Computed values

A Zn atom (bonded to 4 O; 3.35 Å from the defect) at interstitial H (charge -1; as H on metal; nearest metals Zn at 1.6 Å, Ga at 2.4 Å, Ga at 2.6 Å, Zn at 3.3 Å and Zn at 3.4 Å) in amorphous InGaZnO4 (cooled at 270 K/ps) was studied in HSE06 on r2SCAN geometries (remark: such values missed their lab check; a learned potential made the glass; usually not the lowest form at this charge; includes a lasting rearrangement of the glass), where its ⁶⁷Zn quadrupolar coupling constant C_Q equals 21.8 MHz.